First-principles data

formula & system & method & remark & result \\
\hline
amorphous SiO2 with 4.1 OH/nm² & reaction C6H4N3* + H* → benzotriazole at a full inhibitor layer of benzotriazole (bound by benzotriazole + OH* → C6H4N3* + H2O; 2.1 per nm²), 1.45 nm² supercell & transition-state theory on ωB97M-V//r²SCAN+rVV10 & r2SCAN+rVV10 missed its lab check on layers' densities and losses; one patch of a glass that a learned potential made; the saddle covers only part of the step; the slab has a lower form & Arrhenius activation energy of the forward reaction (250 °C) 1.75 eV; log10 of the rate constant of the forward reaction in s⁻¹ (250 °C) -4.0; log10 of the reverse rate constant in s⁻¹ (250 °C) 11.1 \\
amorphous HfO2 with 6.7 OH/nm² & reaction C3H9OSi* + H* → C3H10OSi at a full inhibitor layer of chlorotrimethylsilane (bound by SiMe3Cl + H* → SiC3H9* + HCl; 2.5 per nm²), 1.19 nm² supercell & transition-state theory on rev-vdW-DF2//r²SCAN+rVV10 & r2SCAN+rVV10 missed its lab check on layers' densities and losses; one patch of a glass that a learned potential made & Arrhenius activation energy of the forward reaction (250 °C) 0.64 eV; log10 of the rate constant of the forward reaction in s⁻¹ (250 °C) 6.3; Arrhenius activation energy of desorption of the gaseous product (250 °C) 1.22 eV; log10 of the rate constant of desorption of the gaseous product in s⁻¹ (250 °C) 6.7 \\
amorphous Al2O3 with 7.2 OH per nm² & reaction C6H5FN* + H* → FC6H4NH2 at a full inhibitor layer of FC6H4NH2 (bound by FC6H4NH2 + OH* → C6H5NF* + H2O; 3.6 per nm²), 1.11 nm² cell & transition-state theory on optB88-vdW//r²SCAN+rVV10 & r2SCAN+rVV10 missed its lab check on layers' densities and losses; one patch of a glass that a learned potential made; the slab has a lower form & Arrhenius activation energy of the forward reaction (250 °C) 0.72 eV; log10 of the rate constant of the forward reaction in s⁻¹ (250 °C) 5.9; log10 of the reverse rate constant in s⁻¹ (250 °C) 8.1; Arrhenius activation energy of desorption of the gaseous product (250 °C) 1.17 eV; log10 of the rate constant of desorption of the gaseous product in s⁻¹ (250 °C) 7.1 \\
amorphous Si3N4, surface groups: 4.3 NH2/nm² + 4.3 NH/nm² & reaction C7H5O2* + H* → PhCOOH at a full inhibitor layer of benzoic acid (bound by PhCOOH + NH2* → C7H5O2* + NH3; 4.3 per nm²), 1.16 nm² supercell & transition-state theory on r²SCAN+rVV10 & this method missed its lab check on layers' densities and losses; its edge-sharing tetrahedra may be unusually reactive; one patch of a glass that a learned potential made; the saddle may be that of another motion; the slab has a lower form & Arrhenius activation energy of the forward reaction (250 °C) 2.51 eV; log10 of the prefactor of the forward reaction in s⁻¹ (250 °C) 13.8; log10 of the rate constant of the forward reaction in s⁻¹ (250 °C) -10.4 \\